Simulation summary

crystal, case, functional, remark, "infrared intensity (per cell, field normal to the surface) [km/mol]"
hydroxylated (101) face of α-cristobalite SiO2 with 4.9 OH nm⁻² present as single silanols, "band of the bend of OH bonded to Si (mixed with the Si-O stretch of OH bonded to Si; motion of the slab's own bonds; the lower in wavenumber of 2 such; 4 modes per cell) at the reacting site before the step Ge-O-H* + HfCl4 → Ge-O-HfCl3* + HCl (earlier: GeCl4 binds at O-H and loses Cl as HCl, then H2O replaces the grafted group's Cl with OH, releasing HCl (three times)), 1.6 nm² surface cell", PBEsol, not checked against measurements, 140